Simulation summary

crystal	space group	theory	Voigt–Reuss–Hill shear modulus [GPa]	Young's modulus E in the Hill approximation [GPa]	highest zone-center phonon frequency of the computed cell [cm⁻¹]	Ca4NiS6–Sr4NiS6 mixing energy (R-3c endmembers as reference) [meV/atom]	polycrystalline Poisson's ratio ν (Hill average)	longitudinal sound velocity v_l (polycrystalline) [km/s]
ordered Sr2.5Ca1.5NiS6	#155	PET-OMat-S (machine-learned potential)	19.32	49.67	284.6	18.29	0.286	4.316